DFT results

[r2SCAN ΔSCF] a-InGaZnO₄ (low density, 4.75 g/cc), In atom (with a share of the trapped electrons; neighbours O at 2.12, 2.17 and 2.63 Å; nearest metal Zn at 2.73 Å; 2.98 Å from the defect) at interstitial H (charge -1; as a hydroxyl; nearest metals In at 2.5 Å, Zn at 2.5 Å, In at 2.8 Å, Ga at 2.9 Å and In at 3.0 Å) (remark: not checked against measurements; a learned potential made the glass; metals trap two of the electrons, and in HSE06 such forms are almost never as stable as charge +1; without the cell's charged background, about 0.2 eV higher per unit of positive charge): core-electron binding energy shift ΔCEBE of In 3d from the In mean in the defect-free film = -0.22 eV